Rb₂NaHoF₆ [I4/m], Na_Rb center, growth conditions most conducive to defect formation by r2SCAN with HSE06 band edges → formation energy with Fermi level in mid gap 0.85 eV